Computed values

MnP-type NiSi (space group Pnma), Ge migration by the vacancy mechanism, path: the lowest for long-range travel along one line, on Ni's site, paired with a vacancy of Ni by GGA-PBEsol (remark: a rival form or path lies close; not checked against measurements) -> migration energy E<sub>m</sub> at ΔV/V<sub>0</sub> = -1.5% (hydrostatic) 2.452 eV, migration energy E<sub>m</sub> at ΔV/V<sub>0</sub> = +1.5% (hydrostatic) 2.195 eV, E<sub>m</sub> at -2% biaxial (001) in-plane strain 2.386 eV, E<sub>m</sub> at +2% biaxial (001) in-plane strain 2.125 eV, migration barrier E<sub>m</sub>, uniaxially stressed along [100] to -1% strain 2.362 eV, migration barrier E<sub>m</sub>, uniaxially stressed along [100] to +1% strain 2.284 eV
diamond (C), F hopping between interstitial positions, path: the lowest for long-range travel, charge +1 by r²SCAN (remark: a change of spin could lower the barrier; this method missed its lab check) -> migration energy E<sub>m</sub> at ΔV/V<sub>0</sub> = -1.5% (hydrostatic) 3.337 eV, migration energy E<sub>m</sub> at ΔV/V<sub>0</sub> = +1.5% (hydrostatic) 3.198 eV, migration energy at -2% biaxial strain in the (001) plane for the most favorable orientation 3.062 eV, migration energy at +2% biaxial strain in the (001) plane for the most favorable orientation 2.924 eV, diffusion barrier for the most favourable orientation under uniaxial [110] loading, strain -1% 3.283 eV, diffusion barrier for the most favourable orientation under uniaxial [110] loading, strain +1% 3.364 eV
hexagonal La<sub>2</sub>O<sub>3</sub> (space group P-3m1), diffusion of the Hf<sub>La</sub>-V<sub>La</sub> complex, path: the lowest for long-range travel within one plane, charge -2 by r²SCAN (remark: a rival form or path lies close; not checked against measurements) -> migration energy E<sub>m</sub> at ΔV/V<sub>0</sub> = -1.5% (hydrostatic) 2.055 eV, migration energy E<sub>m</sub> at ΔV/V<sub>0</sub> = +1.5% (hydrostatic) 1.721 eV, E<sub>m</sub> at -2% biaxial (001) in-plane strain 2.186 eV, E<sub>m</sub> at +2% biaxial (001) in-plane strain 1.494 eV, diffusion barrier for the most favourable orientation under uniaxial [100] loading, strain -1% 1.777 eV, diffusion barrier for the most favourable orientation under uniaxial [100] loading, strain +1% 1.810 eV
Rh (space group Fm-3m), Nb migration by the vacancy mechanism, path: the lowest for long-range travel, on Rh's site, paired with a vacancy of Rh by GGA-PBEsol (remark: a rival form or path lies close; this method missed its lab check) -> migration energy E<sub>m</sub> at ΔV/V<sub>0</sub> = -1.5% (hydrostatic) 2.094 eV, migration energy E<sub>m</sub> at ΔV/V<sub>0</sub> = +1.5% (hydrostatic) 1.936 eV, migration energy at -2% biaxial strain in the (111) plane for the most favorable orientation 2.096 eV, migration energy at +2% biaxial strain in the (111) plane for the most favorable orientation 1.821 eV, diffusion barrier for the most favourable orientation under uniaxial [100] loading, strain -1% 1.959 eV, diffusion barrier for the most favourable orientation under uniaxial [100] loading, strain +1% 1.885 eV